{"formula": "amorphous 69.8SiO2–18.3Al2O3–11.8CaO (mol%)", "xc": "r2SCAN+rVV10", "remark": "a learned potential made the glass", "volumetric mass density [g cm⁻³]": 2.44}
{"formula": "a-Si0.89Al0.11O0.669N0.851", "xc": "r2SCAN+rVV10", "remark": "a learned potential made the glass; this method failed its lab check; its conductivities tend to be low", "κAF(600 K) [W/m·K]": 1.55}
{"formula": "amorphous 57.9HfO2–32.8SrO–9.3Sc2O3 (mol%)", "xc": "r2SCAN+rVV10", "remark": "a learned potential made the glass", "harmonic heat capacity at 500 K [J/(g K)]": 0.383, "harmonic heat capacity at 600 K [J/(g K)]": 0.394}
{"formula": "a-Si62N38 (2.305 g/cm3)", "xc": "r2SCAN+rVV10", "remark": "a learned potential made the glass; this method failed its lab check; its conductivities tend to be low", "κAF(100 K) [W/m·K]": 0.389, "κAF(150 K) [W/m·K]": 0.566, "κAF(200 K) [W/m·K]": 0.684, "κAF(250 K) [W/m·K]": 0.763, "κAF(400 K) [W/m·K]": 0.882, "κAF(500 K) [W/m·K]": 0.919}